Computed values

Formula; Symmetry; Case; Theory; Remark; Result
GaAl; Pm-3m; -; GGA-PBEsol; -; "D(E) averaged from about 0.2 eV below to about 0.2 eV above E_F 0.402 states/eV per atom; average Fermi velocity 16.16 10⁵ m/s; energy per atom referenced to the Cmmm structure 62.29 meV per atom"
CsCl-type RuSi; -; +2.4% shear, axes [001] and [110]; LDA; doubtful; D(E) averaged from about 0.2 eV below to about 0.2 eV above E_F 0.123 states/eV per atom
NbTaSiGe; Pmm2; at 10 GPa; LDA; -; D(E) averaged from about 0.2 eV below to about 0.2 eV above E_F 0.363 states/eV per atom
TiP-type HfP; -; -; GGA-PBE; doubtful: the average over energy may be far from the value at the Fermi level itself, and can even change the other way; D(E) averaged from about 0.2 eV below to about 0.2 eV above E_F 0.249 states/eV per atom
Zn2PbSn; Pm; +2% biaxial strain in the (001) plane, other dimensions held; GGA-PBEsol; -; "D(E) averaged from about 0.2 eV below to about 0.2 eV above E_F 0.422 states/eV per atom; average Fermi velocity 10.61 10⁵ m/s"
SrGa2In2; Imm2; on the lattice of SrGa2Al2; LDA; -; D(E) averaged from about 0.2 eV below to about 0.2 eV above E_F 0.206 states/eV per atom
PbTl2GeTe2; -; 2D sheet; revPBE; doubtful; D(E) averaged from about 0.2 eV below to about 0.2 eV above E_F 0.048 states/eV per atom
VNb2CN2; No. 156; keeping the VW2CN2 lattice; LDA; -; D(E) averaged from about 0.2 eV below to about 0.2 eV above E_F 0.453 states/eV per atom
InAg3; No. 225; keeping the InSn3 lattice; LDA; -; D(E) averaged from about 0.2 eV below to about 0.2 eV above E_F 0.374 states/eV per atom
rock-salt ZrN; Fm-3m; -; vdW-DF; -; "D(E) averaged from about 0.2 eV below to about 0.2 eV above E_F 0.352 states/eV per atom; average Fermi velocity 9.792 10⁵ m/s"
gamma-TiH; No. 131; -; MS2; -; "D(E) averaged from about 0.2 eV below to about 0.2 eV above E_F 0.481 states/eV per atom; average Fermi velocity 2.818 10⁵ m/s"
YZnTlC2; No. 115; keeping the ScZnTlC2 lattice; LDA (VWN); doubtful; D(E) averaged from about 0.2 eV below to about 0.2 eV above E_F 0.308 states/eV per atom
ordered Ti0.5Zr0.5SeTe; No. 6; -; PBE+D3(BJ); doubtful; D(E) averaged from about 0.2 eV below to about 0.2 eV above E_F 0.316 states/eV per atom
Hg; No. 191; +0.8% [0001] uniaxial strain; r2SCAN+D3(BJ); doubtful; D(E) averaged from about 0.2 eV below to about 0.2 eV above E_F 0.153 states/eV per atom
CaZn2; P6/mmm; -1% biaxial strain in the (0001) plane; GGA-PBE; -; "D(E) averaged from about 0.2 eV below to about 0.2 eV above E_F 0.678 states/eV per atom; average Fermi velocity 6.058 10⁵ m/s; average of the two in-plane principal stresses (tension taken as positive) -0.472 GPa"
InAu3O2; No. 166; -; GGA-PBE; -; D(E) averaged from about 0.2 eV below to about 0.2 eV above E_F 0.017 states/eV per atom
Nb2Mo2CN3; P2/m; -; GGA-PBEsol; -; D(E) averaged from about 0.2 eV below to about 0.2 eV above E_F 0.272 states/eV per atom
In2GaN2As; No. 44; -; GGA-PBEsol; -; D(E) averaged from about 0.2 eV below to about 0.2 eV above E_F 0.164 states/eV per atom
VN; No. 194; keeping the MoN lattice; GGA-PBE; -; "D(E) averaged from about 0.2 eV below to about 0.2 eV above E_F 0.499 states/eV per atom; average Fermi velocity 2.434 10⁵ m/s"
hcp Mg; -; -; GGA-PBE; -; "D(E) averaged from about 0.2 eV below to about 0.2 eV above E_F 0.422 states/eV per atom; average Fermi velocity 9.441 10⁵ m/s; polarization-averaged intraband plasma energy 7.781 eV; intraband plasma frequency ω_p (E ∥ ab) 7.528 eV; Drude ħω_p (c-axis component) 8.262 eV; directionally averaged resistivity–mean free path product 9.544 10⁻¹⁶ Ω m²"
TaS2; -; 2D sheet, +1% equibiaxial in-plane strain; GGA-PBE; -; "D(E) averaged from about 0.2 eV below to about 0.2 eV above E_F 0.776 states/eV per atom; energy relative to the unstrained structure 2.934 meV per atom; average in-plane stress (tensile positive) 1.523 N/m"
B2 VRu; No. 221; biaxial ε_∥ = +2%, (001) plane; WC; -; "D(E) averaged from about 0.2 eV below to about 0.2 eV above E_F 1.538 states/eV per atom; average Fermi velocity 3.064 10⁵ m/s"
ordered Zr0.5Ti0.5N; No. 187; biaxial ε_∥ = +1.5%, (0001) plane; LDA; -; "D(E) averaged from about 0.2 eV below to about 0.2 eV above E_F 0.251 states/eV per atom; energy relative to the unstrained structure 8.508 meV per atom; average of the two in-plane principal stresses (tension taken as positive) 9.335 GPa"
Cd3B2Pb3C2; No. 187; keeping the Cd3B2Ge3C2 lattice; r²SCAN; -; D(E) averaged from about 0.2 eV below to about 0.2 eV above E_F 0.268 states/eV per atom